Ti (titanium), (0001) surface slab, t ≈ 12 Å, outermost Ti atoms replaced with Cu; r²SCAN; vacuum work function: 3.56 eV
NiAs-type VP (P63/mmc), (10-10) surface, 10.7 Å film; WC; vacuum work function: 4.79 eV
TiZrSi4 (Amm2), (010) slab, 7.2 Å thick film; LDA; vacuum work function: 4.59 eV
CuAl, (11-20) surface slab, ~8 Å thick ({110} of the parent cubic lattice), outermost Cu replaced by Rh; PBE; vacuum work function: 4.51 eV
Sn8PtPd (C222), (100) slab, 6.4 Å thick film; PBE; vacuum work function: 3.97 eV
Al2CoMn, (110) surface slab, t ≈ 8 Å, outermost Al atoms replaced with Ga; r²SCAN (remark: doubtful); vacuum work function: 4.70 eV
CuO (cupric oxide) (P42/mmc), (101) slab, 7.7 Å thick film; PBEsol; vacuum work function: 5.10 eV; vs lab value: CuO (C2/c): work function = 5.34 eV (photoelectric threshold of semiconductor, surface possibly not fully clean)
δ-SnAu (P63/mmc), (10-10) slab, 7.6 Å thick film; r2SCAN+D3(BJ)-ATM; vacuum work function: 4.28 eV
Pd2LaGe2 (I4/mmm), (100) slab, 8.8 Å thick film; r²SCAN; vacuum work function: 4.05 eV
LuNi2B2C (I4/mmm), (100) surface, 5.2 Å film; PBE; vacuum work function: 4.23 eV
AlAg (I41/amd), (001) slab, 12.5 Å thick film; PBE; vacuum work function: 4.50 eV
Hf2CN (C2/m), (010) slab, 8.1 Å thick film; rev-vdW-DF2; vacuum work function: 3.50 eV